ScAu5 (10-10) (P-62m), slab thickness = 17.3 Å; HISS; calculated band gap 0.0 eV